DFT results

[PBEsol on HSE06 geometries] hexagonal gallium nitride, potassium atom occupying a gallium lattice site, charge 0, spin 1, about Cs symmetry: summed spin population Σρ(Ga) = 0.00 electrons, summed spin population Σρ(K) = 0.08 electrons, summed spin population Σρ(N) = 1.92 electrons
[hybrid DFT (HSE06)] zinc-blende GaP (space group F-43m), Si on P's site, charge 0, spin 1/2, about Cs symmetry (remark: probably depends on the cell's size; sensitive to the k-mesh): summed spin population Σρ(Ga) = 0.21 electrons, summed spin population Σρ(P) = 0.57 electrons, summed spin population Σρ(Si) = 0.22 electrons